{"compound": "SrF2(111)", "system": "reaction Sr(HCOO)* + F* → Sr vacancy + SrF(HCOO)(g) at a top Sr atom (originally bonded to 7 F), 1.29 nm² surface cell", "method": "rev-vdW-DF2//r²SCAN+rVV10", "remark": "not checked against measurements", "desorption energy of the volatile etch product [eV]": 5.65}
{"compound": "zinc-blende ZnS", "space_group": "F-43m", "system": "Br hopping between interstitial positions, path: the lowest for long-range travel, charge +1", "method": "DFT (r2SCAN)", "remark": "not checked against measurements", "migration barrier [eV]": 0.85, "migration volume (positive if pressure raises the barrier) [Å^3]": -1.6, "dE_m/dε for in-plane biaxial strain, (001) plane (ε > 0 in tension, min. over orientations) [meV/%]": -27, "strain derivative of the migration barrier for biaxial strain in the (001) plane (tensile positive), maximum over orientations [meV/%]": 73, "(∂E_m/∂ε)_min over orientations, uniaxial stress along [110], tension positive [meV/%]": -17, "maximum strain derivative of the migration barrier over orientations, uniaxial stress along [110] (tensile strain positive) [meV/%]": 43}
{"compound": "α-Al2O3", "space_group": "R-3c", "system": "Ca_Al-Zn_Al, energetically preferred configuration in each charge state", "method": "hybrid DFT (HSE06)", "remark": "not checked against measurements", "trap level E_t − E_v (0/-1) [eV]": 1.30, "dε(0/-1)/dP, referenced to the VBM [meV/GPa]": -7, "∂(E_CBM − ε(0/-1))/∂P [meV/GPa]": 58}
{"compound": "MoP", "space_group": "P-6m2", "system": "interstitial O, under 1 bar each of H2O and H2, if no compound forms", "method": "DFT (r2SCAN)", "remark": "not checked against measurements", "log₁₀ solubility of O (O/host atomic ratio) at 100 °C": -36.9, "log₁₀ solubility of O (O/host atomic ratio) at 400 °C": -21.5, "log₁₀ solubility of O (O/host atomic ratio) at 800 °C": -14.3}